First-principles data

crystal  space group  functional  remark  direct-transition absorption onset at α = 1 × 10⁴ cm⁻¹ [eV]  calculated E$_{onset}$ − E$_g$ [eV]  direct-transition absorption onset at α = 10 × 10⁴ cm⁻¹ [eV]  direct absorption coefficient at 589 nm [per μm]  η$_{max}$ of an ideal 0.5 μm thick solar cell (direct transitions only) [%]
RbInVCl$_6$  P$\bar{3}$1c  r2SCAN+U+rVV10 shifted to the HSE06 gap  -  3.14  0.18  3.27  0.00  2.3
TaNbO$_2$N$_2$  C2/m  r2SCAN shifted to the HSE06 gap  -  3.21  0.16  3.33  0.00  2.8
La$_2$NiMnO$_6$  P2$_1$/c  r2SCAN+U shifted to the HSE06 gap  -  3.35  0.66  3.40  0.00  1.5
K2NaAsO4  P21/m  r2SCAN shifted to the HSE06 gap  -  6.16  0.65  6.63  0.00  0.0
LaNdAl2O6  Imm2  r2SCAN shifted to the HSE06 gap  4f levels left out  5.86  0.68  6.48  0.00  0.0
La2GeWO8  I-4  r2SCAN shifted to the HSE06 gap  -  4.81  0.17  4.93  0.00  0.0
Ba$_3$Zn$_2$(BO$_3$)$_3$F  Pnma  r2SCAN shifted to the HSE06 gap  -  6.01  0.59  7.06  0.00  0.0
Zn$_8$O$_2$(BO$_3$)$_3$(OH)$_3$  R32  r2SCAN shifted to the HSE06 gap  -  4.58  0.16  6.41  0.00  0.0
Li$_3$Tl$_2$Br$_5$  C2/m  r2SCAN+rVV10 shifted to the HSE06 gap  -  4.29  0.40  4.69  0.00  0.0
Tl2MnFeCl6  C2/m  r2SCAN+U+rVV10 shifted to the HSE06 gap  -  4.43  0.96  4.74  0.00  0.0
NaBa4B10O18BrF2  P21/c  r2SCAN shifted to the HSE06 gap  -  6.47  0.19  7.74  0.00  0.0
C2H6O6Zn  P21/c  r2SCAN+rVV10 shifted to the HSE06 gap  -  6.79  0.26  7.67  0.00  0.0